(010) Cr<sub>2</sub>RhO<sub>6</sub> surface (space group Cmmm, orthorhombic) by r2SCAN → E<sub>vac</sub> − E<sub>F</sub> 6.11 eV
Ta<sub>2</sub>Nb<sub>3</sub>Ni<sub>17</sub>TlSb<sub>2</sub> (space group P4/mmm, tetragonal) by r2SCAN → E<sub>form</sub> -0.25 eV per atom
Ni<sub>9</sub>Rh<sub>2</sub>O<sub>12</sub> (space group C2/m, monoclinic) by r2SCAN+U → maximum magnetic moment on an individual atom 1.66 Bohr magnetons, μ<sub>0M</sub> 0.00 T, energetic preference for ferromagnetism over the lowest-lying alternative ordering -74 meV per magnetic atom
Zr<sub>6</sub>In<sub>4</sub>C<sub>3</sub>H<sub>2</sub> (space group P3m1, trigonal) by r2SCAN (remark: the magnetic order is undecided) → net magnetization 0.03 μB per atom